Computed values

Compound	Symmetry	System	Theory	Result
orthorhombic Bi2 Nb1 Ta1	Pmm2	+1% biaxial strain in the (010) plane	PET-MAD-S 1.6 (machine-learned potential)	E(ε) − E(0) 2.234 meV atom⁻¹; avg. in-plane stress (+ = tension) 1.544 GPa
rock salt MgO	-	+3% shear strain between [001] and [110]	DFT (r2SCAN)	E(ε) − E(0) 4.086 meV atom⁻¹; shear component of the stress tensor 4.701 GPa
monoclinic O2 Sc1	C2/m	+3% uniaxial strain along [100]	DFT (PBEsol)	E(ε) − E(0) 7.092 meV atom⁻¹; axial stress under uniaxial loading (tensile positive) 7.402 GPa
SrCaAuSb	F-43m	+0.75% uniaxial strain along [100]	DFT (PBEsol)	E(ε) − E(0) 0.268 meV atom⁻¹; axial stress under uniaxial loading (tensile positive) 0.421 GPa
orthorhombic Al3 As1 P2	Imm2	+0.5% biaxial strain in the (100) plane	PET-MAD-S 1.6+D3(BJ) (machine-learned potential)	E(ε) − E(0) 0.517 meV atom⁻¹; avg. in-plane stress (+ = tension) 0.802 GPa
tetragonal Ge1 Mg1 S4 Zn1	I4̄	-1.2% uniaxial strain along [110]	PET-OMat-S+D3(BJ) (machine-learned potential)	E(ε) − E(0) 0.637 meV atom⁻¹; axial stress under uniaxial loading (tensile positive) -0.816 GPa
trigonal Cd1 Mg2 O3	P3̄m1	-0.8% biaxial strain in the (10-10) plane	PET-MAD-S 1.6 (machine-learned potential)	E(ε) − E(0) 1.376 meV atom⁻¹; avg. in-plane stress (+ = tension) -2.625 GPa
rhombohedral Cl1 H1 S1 Zr1	R3m	-1.2% uniaxial strain along [1-100]	r2SCAN+D3(BJ)	E(ε) − E(0) 1.295 meV atom⁻¹; axial stress under uniaxial loading (tensile positive) -2.058 GPa
tetragonal Ir1 Pt1 Sn4	P4/mmm	+1.6% biaxial strain in the (001) plane	PET-OMat-S (machine-learned potential)	E(ε) − E(0) 4.684 meV atom⁻¹; avg. in-plane stress (+ = tension) 2.071 GPa
trigonal Cd1 S1 Se1 Zn1	P3m1	-2.4% biaxial strain in the (0001) plane	DFT (PBEsol)	E(ε) − E(0) 9.539 meV atom⁻¹; avg. in-plane stress (+ = tension) -2.762 GPa
InAl4P4Sb	R3m	+1.5% uniaxial strain along [11-20]	DFT (r2SCAN)	E(ε) − E(0) 1.788 meV atom⁻¹; axial stress under uniaxial loading (tensile positive) 1.641 GPa
monoclinic Sc₂O₃	-	+0.75% uniaxial strain along [001]	DFT (PBEsol)	E(ε) − E(0) 0.589 meV atom⁻¹; axial stress under uniaxial loading (tensile positive) 2.286 GPa
LN-type ZnTiO₃	-	-1.5% biaxial strain in the (0001) plane	DFT (PBEsol)	E(ε) − E(0) 5.539 meV atom⁻¹; avg. in-plane stress (+ = tension) -5.851 GPa
cubic Cu3 Li1	Pm3̄m	+1.2% shear strain between [110] and [001]	SevenNet-0 (machine-learned potential)	E(ε) − E(0) 0.324 meV atom⁻¹; shear component of the stress tensor 0.729 GPa
rhombohedral C1 Si7 Sn2	R3m	-0.75% biaxial strain in the (0001) plane	MACE-MPA-0 (machine-learned potential)	E(ε) − E(0) 1.105 meV atom⁻¹; avg. in-plane stress (+ = tension) -1.128 GPa
MgZnO2	C2/m	-1% uniaxial strain along [010]	MACE-MPA-0+D3(BJ) (machine-learned potential)	E(ε) − E(0) 0.752 meV atom⁻¹; axial stress under uniaxial loading (tensile positive) -2.505 GPa
tetragonal Ca1 O4 W1	I4₁/a	+3% uniaxial strain along [001], other dimensions held	DFT (r2SCAN)	E(ε) − E(0) 4.546 meV atom⁻¹; axial stress under uniaxial loading (tensile positive) 3.586 GPa
cubic Mn1 Ni7	Fm3̄m	-2.25% biaxial strain in the (001) plane, other dimensions held	MEAM (force field)	E(ε) − E(0) 14.95 meV atom⁻¹; avg. in-plane stress (+ = tension) -10.16 GPa
triclinic In1 P1 S3 Se1	P1	+3% uniaxial strain along [001]	DFT (r2SCAN)	E(ε) − E(0) 2.419 meV atom⁻¹; axial stress under uniaxial loading (tensile positive) 0.993 GPa
rhombohedral Mg1 Se2 Zn1	R3̄m	-1% biaxial strain in the (0001) plane	DFT (PBEsol)	E(ε) − E(0) 1.931 meV atom⁻¹; avg. in-plane stress (+ = tension) -1.542 GPa
scheelite-type CaMoO4	I41/a	+1% biaxial strain in the (110) plane, other dimensions held	DFT (PBEsol)	E(ε) − E(0) 1.424 meV atom⁻¹; avg. in-plane stress (+ = tension) 1.742 GPa
orthorhombic Ca1 Se4 Te1 Zn4	Imm2	+3% shear strain between [100] and [010]	DFT (LDA)	E(ε) − E(0) 0.722 meV atom⁻¹; shear component of the stress tensor 0.305 GPa
rutile-type ZrO2	P42/mnm	+3% biaxial strain in the (001) plane	rigid-ion Morse (force field)	E(ε) − E(0) 30.53 meV atom⁻¹; avg. in-plane stress (+ = tension) 12.33 GPa
rhombohedral Hg2 Se1 Te1	R3m	+3% biaxial strain in the (11-20) plane	PET-OMat-S (machine-learned potential)	E(ε) − E(0) 11.82 meV atom⁻¹; avg. in-plane stress (+ = tension) 1.794 GPa